Simulation summary

Formula & Space group & System & Method & Theoretical band gap [eV] \\
\hline
wolframite InTaO4 & P2/c & +1% biaxial strain in the (001) plane & HSE06 & 5.22 \\